intermetallic ScZrIr6 (P4/mmm, no. 123) by r²SCAN -> field gradient Vzz (Sc) 0.25 ×10²¹ V/m², field gradient's asymmetry (Sc) 0.00, quadrupole coupling size (Sc) 1.31 MHz, highest NQR line (Sc) 0.280 MHz, field gradient Vzz (Zr) -0.43 ×10²¹ V/m², field gradient's asymmetry (Zr) 0.00